First-principles data

| compound | space group | system | theory | remark | top zone-centre optical mode [cm⁻¹] |
|---|---|---|---|---|---|
| AgCuIn<sub>2</sub>Bi<sub>4</sub> | P3m1, no. 156 | - | PET-OMat-S (machine-learned potential) | without LO-TO splitting | 125 |
| SrAu<sub>2</sub>SnSe<sub>4</sub> | I222, no. 23 | - | MACE-MPA-0 (machine-learned potential) | doubtful: it relaxed to a cell whose proportions differ from the given one's by over 8%; without LO-TO splitting | 212 |
| C<sub>50</sub>H<sub>60</sub>N<sub>4</sub>S<sub>2</sub> | P-1, no. 2 | at 4 GPa | HSE06+D3(BJ) | doubtful: the cell isn't fully relaxed; without LO-TO splitting | 3271 |
| Al<sub>2</sub>Ir | I4<sub>1</sub>/amd, no. 141 | - | MACE-MPA-0 (machine-learned potential) | without LO-TO splitting | 343 |
| Mn<sub>7</sub>Co | R-3m, no. 166 | - | SevenNet-0 (machine-learned potential) | without LO-TO splitting | 223 |
| TaTiCu | P4/nmm | - | PET-OMat-S (machine-learned potential) | without LO-TO splitting | 266 |
| TiScBr6 | R-3 | - | PET-OMat-S (machine-learned potential) | without LO-TO splitting | 240 |
| As<sub>2</sub>TeSeBr<sub>2</sub> | Pm, no. 6 | - | PET-OMat-S+D3(BJ) (machine-learned potential) | without LO-TO splitting | 239 |
| TiZrCr | Imma, no. 74 | - | PBEsol | without LO-TO splitting | 293 |
| Re<sub>3</sub>Si | Fm-3m, no. 225 | - | PBEsol | without LO-TO splitting | 249 |
| Cd3Hg5Se4Te4 | R3m | - | PET-OMat-S (machine-learned potential) | without LO-TO splitting | 173 |
| Ba<sub>6</sub>SnO<sub>8</sub> | Fm-3m, no. 225 | - | PBEsol | without LO-TO splitting | 458 |
| CoAuAgIn | F-43m | - | MACE-MPA-0 (machine-learned potential) | not the ground state; without LO-TO splitting | 149 |
| C<sub>12</sub>H<sub>4</sub>F<sub>4</sub>Br<sub>2</sub>O<sub>2</sub> | P-1, no. 2 | - | PET-MAD-S 1.6+D3(BJ) (machine-learned potential) | without LO-TO splitting | 3211 |
| Cu<sub>3</sub>AsTe<sub>4</sub> | Pmn2<sub>1</sub>, no. 31 | - | PET-MAD-S 1.6 (machine-learned potential) | without LO-TO splitting | 191 |
| Pd4Mn5 | Immm | - | PBEsol | not the ground state; without LO-TO splitting | 273 |
| Co<sub>2</sub>Hf<sub>3</sub>Ge<sub>4</sub> | C2/m, no. 12 | - | PET-OMat-S (machine-learned potential) | without LO-TO splitting | 306 |
| AgInSn | F-43m, no. 216 | - | vdW-DF3-opt1 | without LO-TO splitting | 139 |
| ordered Mg<sub>0.5</sub>Zn<sub>0.5</sub>O | C2/m, no. 12 | - | PBEsol | without LO-TO splitting | 560 |
| ZnPtSn | F-43m | - | PBEsol | without LO-TO splitting | 164 |
| SrAu3Sn | P4/nmm | - | SevenNet-0 (machine-learned potential) | without LO-TO splitting | 188 |
| CsLuTe<sub>2</sub> | P6<sub>3</sub>/mmc, no. 194 | - | BEEF-vdW | without LO-TO splitting | 145 |
| C<sub>4</sub>H<sub>6</sub>Cl<sub>10</sub>Si<sub>4</sub> | P-1, no. 2 | at 8 GPa | rVV10 | without LO-TO splitting | 3050 |
| FeCoNi<sub>2</sub> | Imm2, no. 44 | - | PET-OMat-S (machine-learned potential) | without LO-TO splitting | 295 |